First-principles data

r2SCAN+rVV10 predicts that a (001)-oriented TlBiF4 surface (space group No. 11) has a VBM depth below vacuum of 6.3 eV.
r2SCAN+U gives a (0001)-oriented Mo2O3 surface (space group No. 167) a VBM depth below vacuum of 4.7 eV.
r2SCAN meta-GGA gives the (101) surface of Sr5Ga6O14 (space group P21/c) a VBM depth below vacuum of 5.7 eV.
r2SCAN meta-GGA predicts that a (001)-oriented Ba2PbGeO5 surface (space group No. 4) has a VBM depth below vacuum of 3.6 eV.
r2SCAN+rVV10 predicts that a (110)-oriented LiPbInO4 surface (space group No. 74) has a VBM depth below vacuum of 6.5 eV.
r2SCAN meta-GGA gives a (11-22)-oriented BaNiTeO6 surface (space group No. 149) (no spin) a VBM depth below vacuum of 5.5 eV.
r2SCAN+D4 predicts that a (10-2)-oriented Sb3AsTe6 surface (space group No. 11) has a VBM depth below vacuum of 4.7 eV.
r2SCAN+rVV10 gives a (100)-oriented Ag2CdSiTe2Se2 surface (space group No. 5) a VBM depth below vacuum of 5.0 eV.